Simulation summary

When F at a Σ = 5 (001) twist boundary in fcc Cu (segregation site: most open Cu, boundary area per solute atom = 0.64 nm²) is calculated with r2SCAN (remark: this method missed its lab check), the segregation energy from a substitutional site in bulk Cu (negative if bound) is -0.36 eV.